First-principles data

Sr₂Sn₂Se₃Te₃ (#8) was studied in MACE-MPA-0 (machine-learned potential) (remark: doubtful: it relaxed to a cell whose proportions differ from the given one's by over 8%; without LO-TO splitting), where its maximum zone-center phonon frequency (no LO-TO splitting) equals 207 cm^-1.
In₄N₂PSb (#8) (-1% (001) biaxial strain) was studied in PBEsol, where its volume per atom equals 21.7 Å3/atom.